First-principles data

KBa2SbO (P4/mmm)
functional: DFT-PBEsol
remark: doubtful: the gap is so narrow that the bands may be inverted
effective mass of electrons: 0.08 m_0

ScAlO3 (R-3c)
functional: DFT-r2SCAN
effective mass of electrons: 2.24 m_0

ZnIn2Se4 (P-42m)
functional: DFT-HSE06
effective mass of electrons: 0.15 m_0

LuHBr2 (P63/mmc)
functional: HSE06+D3(BJ)
effective mass of electrons: 0.71 m_0

Mg2HgZn2Te5 (R3m)
functional: AM05
effective mass of electrons: 0.10 m_0

Cd2ZnF6 (P-3m1)
functional: DFT-PBEsol
effective mass of electrons: 0.33 m_0

Rb2Ca2H4ClF (I4/mmm)
functional: SG4
effective mass of electrons: 0.51 m_0

Sr2PdO4 (Cmmm)
functional: DFT-r2SCAN
effective mass of electrons: 1.86 m_0

HfSnPtSe6 (P312)
functional: DFT-r2SCAN
effective mass of electrons: 0.64 m_0

Na6O2S (P-31m)
functional: DFT-PBEsol
effective mass of electrons: 0.29 m_0

Sr2AgP (R-3m)
functional: TM
effective mass of electrons: 0.25 m_0

MgHg2BeTe4 (P-4m2)
functional: DFT-PBEsol
effective mass of electrons: 0.07 m_0

KNa2BiBr6 (R3)
functional: DFT (LDA)
effective mass of electrons: 1.19 m_0

ScInO2 (P63/mmc)
functional: HSE03
remark: doubtful: the gap is so narrow that the bands may be inverted
effective mass of electrons: 0.21 m_0

K2MgPbTe4 (I-42m)
functional: WC
remark: doubtful: the gap is so narrow that the bands may be inverted
effective mass of electrons: 0.30 m_0

Na3H2F (P-3m1)
functional: DFT-PBEsol
effective mass of electrons: 0.51 m_0

InAl3AsSb3 (R3m)
functional: DFT-HSE06
effective mass of electrons: 0.09 m_0

Ge2Sb2S2Te3 (R3m)
functional: r2SCAN+rVV10
effective mass of electrons: 0.25 m_0

Cd3Zn4O7 (R3m)
functional: DFT-HSE06
effective mass of electrons: 0.21 m_0

K3RbF4 (Cmmm)
functional: DFT (LDA)
effective mass of electrons: 0.51 m_0

Zn2InPN4 (I-4)
functional: DFT-PBEsol
effective mass of electrons: 0.25 m_0

In2SnS5 (P1)
functional: DFT-r2SCAN
effective mass of electrons: 0.30 m_0

BeZn3S4 (P-43m)
functional: PBEsol+D3(BJ)
effective mass of electrons: 0.26 m_0

Ca6S5 (C2/m)
functional: N12
remark: doubtful
effective mass of electrons: 0.61 m_0

Mg2Zn3CdO6 (P1)
functional: DFT-PBEsol
effective mass of electrons: 0.20 m_0

Ba4N2HCl (R-3m)
functional: r2SCAN+D3(BJ)-ATM
effective mass of electrons: 0.73 m_0

ScBi3Se6 (R3m)
functional: r2SCAN+D3(BJ)
effective mass of electrons: 0.20 m_0

LaSeF (R-3m)
functional: LAK
effective mass of electrons: 0.83 m_0

Sr2InO3F (P4/nmm)
functional: DFT-r2SCAN
effective mass of electrons: 0.37 m_0

Ca2GeSe3 (P-3m1)
functional: OFR2
effective mass of electrons: 0.27 m_0

La2TlO4F (C2/m)
functional: DFT-PBEsol
effective mass of electrons: 0.33 m_0

Cs2TeI4 (I4/mmm)
functional: r2SCAN+D4
effective mass of electrons: 0.56 m_0